Co2Fe3Cl14 [P1] / r²SCAN+rVV10 / calculated lowest direct bandgap: 0.35 eV
LiSr4B3N6 [Im-3m] / PBE0 / E_g (PBE0): 3.91 eV
CsFe2Cl7 [I4/mmm] / r²SCAN+U+rVV10 / maximum on-site magnetic moment: 3.85 Bohr magnetons / magnetization: 0.00 T / energy of the lowest non-ferromagnetic order relative to the ferromagnetic state: -141 meV per magnetic atom
Fe5(OH)3F7 [P1] / r²SCAN+U / volume per atom: 11 Å³ per atom
LaMn2Ni3 [P6/mmm] / DFT (r2SCAN) / formation energy from the elements: -0.2 eV per atom
Lu8B18O27Cl24 [P31m] / r²SCAN+rVV10 / net magnetic moment μ: 0.0 Bohr magnetons per atom
CaMgAsH [P4/nmm] / DD-RSH-CAM with spin-orbit coupling / calculated electronic band gap: 1.6 eV
monoclinic tricobalt tetraselenide / DFT (r2SCAN) / volumetric mass density: 6.93 g/cm3 / decomposition energy ΔE_d (compound minus competing phases): 36 meV/atom / cohesive energy E_c: 3.77 eV per atom / density of states at the Fermi level: 0.10 per eV per atom [expt.: Co3Se4 (bornhardtite, Fd-3m): density = 6.17 g/cm³]
Nb2Os [I4/mmm] / DFT (r2SCAN) / formation energy from the elements: -0.2 eV per atom
Rh2FeSn [I4/mmm] / DFT-PBE / volume per atom: 15 Å³ per atom
Fe4Ni5Ge3 [Imm2] / DFT (r2SCAN) / maximum on-site magnetic moment: 3.01 Bohr magnetons / magnetization: 1.05 T / magnitude of the spin polarisation of the Fermi-level density of states: 32 % / energy of the lowest non-ferromagnetic order relative to the ferromagnetic state: 11.9 meV per magnetic atom
CsFeSe2 [Immm] / r²SCAN+rVV10 / formation energy from the elements: -1.0 eV per atom